Calculated properties

formula; symmetry; method; a-axis length [Å]; c lattice constant [Å]
In₃Al₃P₄As₂; #156; DFT-r2SCAN; 4.066; 20.00